Simulation summary

When the gas-phase dissociative ionization e⁻ + MeNH2 → NHMe + H⁺ + 2 e⁻ (parent molecule: methylamine) is calculated with r2SCAN-D4//ωB97X-D3(BJ), the thermochemical onset at 0 K is 17.57 eV.
When the reaction FeBr₂(CO)₂(g) + e⁻ → FeBr(CO)₂(g) + Br⁻(g) is calculated with r2SCAN-D4//ωB97X-D3(BJ) (remark: not checked against measurements; a ground state's spin is unsure), the thermochemical onset at 0 K is -0.76 eV.
We ran ωB97M-V//ωB97X-D3(BJ) on the gas-phase ion-pair formation e⁻ + Nb(NtBu)(OH)2 → Nb(OH)2⁻ + NtBu⁺ (rearranged) + e⁻ (remark: not checked against measurements) and found that its thermochemical onset at 0 K is 10.58 eV.
We ran r2SCAN-D4//ωB97X-D3(BJ) on the gas-phase dissociative electron attachment e⁻ + 4-MeC6H4NH2 → C7H7 (SMILES Cc1cc[c]cc1) + NH2⁻ (parent molecule: 4-methylaniline) (remark: not checked against measurements) and found that its thermochemical onset at 0 K is 3.64 eV.